First-principles data

According to PBEsol on HSE06 geometries, a La atom occupying a Zr lattice site next to an interstitial H atom (La_Zr–H_i) in ordered Hf0.5Zr0.5O2 [Pc, No. 7] (polar orthorhombic phase, Hf and Zr in alternate (001) planes, charge -1, spin 1/2, about C1 symmetry, nucleus: La with 8 O at 2.21 to 2.93 Å and 1 H at 2.94 Å, part of the defect, 4.03 Å from the atom with the most spin) (remark: hardly checked against measurements for such a metal; this charge is never the stable one; the isotropic part lacks core polarization) has a ¹³⁹La Fermi contact hyperfine coupling of -1.24 MHz and a b(¹³⁹La) (A∥ = a_iso + 2b) of 0.16 MHz. At the HSE06 level, an O atom (bonded to 2 Zn at 1.99 to 2.04 Å, 1 Hf at 2.12 Å and 1 In at 2.22 Å; 2.8 Å from the defect's centre; 1.1 Å into the amorphous In3GaZn2O8 from the interface) at an O vacancy with added NH (charge 0; 0.1 Å into the amorphous In3GaZn2O8 from the interface) in a stack of non-crystalline HfO2 layer over a non-crystalline In3GaZn2O8 underlayer (remark: one small model of the interface; a lower structure may be missing) shows a q_O (IAO, ground state) of -1.06 e. At the r2SCAN with HSE06 band edges level, Pd on Sc's site in cubic Sc2O3 [Ia-3] (on the 8a site with 6 O neighbours at a mean 2.12 Å, in the growth that favours it most, with chemical potentials relative to the elements of -0.08 eV for Pd and -8.01 eV for Sc) (remark: the defect may not keep this charge in a larger cell; not checked against measurements) shows a defect formation energy ΔH_D,q (q = +3, E_F = E_V) of -0.76 eV and a defect formation energy ΔH_D,q (q = +2, E_F = E_V) of -1.19 eV. At the r2SCAN+rVV10 level, the band of the rock of CH3 bonded to Si (the highest in wavenumber of 3 such; 3 modes per cell) at the reacting site before the step O-SiMe3* + AlMe2(OiPr) → O-AlMe(OiPr)* + SiMe4 (earlier: SiMe3(NMe2) binds at O-H and loses NMe2 as HNMe2) on α-cristobalite SiO2(101) with 4.9 single silanols per nm² (1.6 nm² cell) (remark: such values missed their lab check in r2SCAN+rVV10) shows a minimum harmonic wavenumber among the band's modes of 852 cm-1, a ν̃_harm of the band's highest-wavenumber component of 875 cm-1, an ω_harm for an E-field along the surface normal of 874 cm-1 and an ω_harm (E ∥ surface) of 856 cm-1.